WCoPt14 in P4/mmm by r²SCAN -> energy of formation -0.13 eV/atom
La4Bi2PN2 in C2/m by r2SCAN+rVV10 -> energy of formation -1.38 eV/atom
La2PtAuZn4 in Amm2 by r²SCAN -> interband ε2 (3 eV) 11, interband ε2 (5 eV) 6.1
Sr2CuAtO6 in C2/m by r²SCAN -> volume 13.4 Å³/atom
Rh2Au2Zn3 in R-3m by r²SCAN -> calculated band gap with spin-orbit coupling 0.00 eV
Ca2InSnN in P4/mmm by r²SCAN -> states at the Fermi level 0.30 per eV per atom
Ti2IBr2Cl in Pmn21 by r2SCAN+U+rVV10 -> Curie Weiss temperature -111 K
CoSeO3·H2O in P21/c by r2SCAN+U+rVV10 -> mean Bader charge (Co) 1.46 e, mean Bader charge (H) 0.63 e, mean Bader charge (Se) 2.04 e, mean Bader charge (O) -1.19 e
ZnScCrO4 in Imma by r2SCAN+U shifted to the HSE06 gap -> onset of direct absorption at 1 per μm 5.03 eV, calculated onset above band gap 0.40 eV, onset of direct absorption at 10 per μm 5.44 eV, direct absorption at 589 nm 0.00 per μm, efficiency of an ideal solar cell 0.5 μm thick by direct absorption 0.0 %
Mg2PtIrO8 in Cmmm by r²SCAN -> nearest neighbours (Ir–O) 1.83 Å, nearest neighbours (Pt–O) 1.90 Å, nearest neighbours (Mg–O) 2.02 Å
Al2Sn2Se5 in C2/m by r2SCAN+rVV10 -> distance to the next valence band 1.08 eV
Fe5Ni6Cu in Cmmm by r²SCAN -> states at the Fermi level per eV per atom of its element (Fe 3d) 0.59, states at the Fermi level per eV per atom of its element (Ni 3d) 0.39, states at the Fermi level per eV per atom of its element (Cu 3d) 0.20